{"compound": "amorphous InGaZnO4", "system": "In atom (with a share of the trapped electrons; neighbours O at 2.06, 2.10, 2.20 and 2.35 Å; nearest metal Ga at 2.63 Å; 2.16 Å from the defect) at an O vacancy (charge 0; the missing O was bonded to 1 In and 2 Ga; nearest metals Ga at 1.9 Å, In at 2.2 Å, Ga at 3.0 Å, In at 3.0 Å and Zn at 3.5 Å)", "method": "r²SCAN", "remark": "a learned potential made the glass; includes a lasting rearrangement of the glass", "Δn_s in the atomic sphere relative to the same atom without the defect": 0.12}